We ran DFT-r2SCAN on BaLaAl2Ge2 (P-3m1) and found that its formation energy is -0.67 eV per atom. When the (11-20) rhombohedral MgPtO3 surface (R3c, #161) (5.2 Å slab) is calculated with DFT-r2SCAN (remark: doubtful: the gap is so narrow that the bands may be crossed or inverted), the computed min. direct gap is 0.133 eV. We ran DFT-r2SCAN on the (10-10) hexagonal Sc3PtZn3Si2 surface (P-62m, #189) (16.9 Å slab) and found that its surface energy per unit area is 1.63 J/m^2. We ran DFT-PBEsol on the (001) β-PtO2 surface (4.7 Å slab) and found that its surface energy per unit area is 2.54 J/m^2. We ran rVV10 on a sheet of 1T-VBr2 (4-layer slab) (remark: not the ground state) and found that its E_vac − E_VBM is 4.72 eV. We ran OFR2 on arsenic on the aluminum site (AsAl) in gamma TiAl (12.5% As-doped) and found that its density of states N(E) averaged over approximately EF ± 0.4 eV is 0.747 states/eV per atom. We ran r2SCAN+D3(BJ) on a neutral niobium vacancy (VNb) in tetragonal NbOBr3 (P-42_1m, #113) (pure-element reservoirs, 40-atom supercell) and found that its ΔEf is 9.39 eV. We ran DFT-r2SCAN on the (11-20) trigonal ordered Hg0.25Zn0.75S0.25Te0.75 surface (P3m1, #156) (8.5 Å slab) and found that its surface energy per unit area is 0.11 J/m^2.